Simulation summary

Compound  Case  Method  Remark  d(F–Mo) [angstrom]  F(adsorbate)-Al(surface) bond distance [angstrom]  Height relative to the topmost heavy atom of the surface before adsorption [angstrom]
amorphous Al2O3 with 7.2 F per nm²  F atom (in F6Mo; bonded to Mo, and to Al of the surface; one of 4 alike) of reacted MoF6 (turned into F6MoO (with O from the slab, on Al)), coverage 0.90 per nm²  r2SCAN+rVV10  one small patch, and a learned potential made the glass; the surface is metastable, as it has a lower form; other products may be lower  2.00  1.93  -0.4